Calculated properties

Compound	Space group	Method	Result
KAu2PuBr8	P-1	r2SCAN+rVV10	average volume of potassium atoms by Bader partitioning 21.3 Å³; average volume of gold atoms by Bader partitioning 28.2 Å³; average volume of plutonium atoms by Bader partitioning 19.0 Å³; average volume of bromine atoms by Bader partitioning 36.2 Å³
In5 Zn1 Zr2	Pbam	r2SCAN	average volume of zirconium atoms by Bader partitioning 17.2 Å³; average volume of zinc atoms by Bader partitioning 18.3 Å³; average volume of indium atoms by Bader partitioning 23.3 Å³
F4 In1 O2	C2/m	r2SCAN+rVV10	average volume of indium atoms by Bader partitioning 10.9 Å³; average volume of oxygen atoms by Bader partitioning 10.6 Å³; average volume of fluorine atoms by Bader partitioning 12.6 Å³
Bi2 Cu1 In1 Se5	Cmc21	r2SCAN+rVV10	average volume of bismuth atoms by Bader partitioning 25.2 Å³; average volume of copper atoms by Bader partitioning 14.2 Å³; average volume of indium atoms by Bader partitioning 17.7 Å³; average volume of selenium atoms by Bader partitioning 29.1 Å³